| Compound | Space group | System | Functional | Remark | Formation energy with Fermi level in mid gap [eV] |
|---|---|---|---|---|---|
| Cu3PSe2S2 | Pmn21, orthorhombic | missing selenium atom, site 2a at 0 0.14 0.61, in the growth that favours it most | r2SCAN with HSE06 band edges | further charges may be stable | 0.92 |